Zr3Si2 [P4/mbm]; r2SCAN; mean imaginary part of the interband dielectric function from 800 to 2500 nm 28
trigonal Hf3P2Sb2Ti [P3m1]; r2SCAN; mean imaginary part of the interband dielectric function from 800 to 2500 nm 35